formula  space group  functional  mean distance from Ba to its 9 nearest neighbours [Å]  mean distance from Sr to its 9 nearest neighbours [Å]
CdSrBaB2O6  Cm, no. 8  HSE  2.793  2.732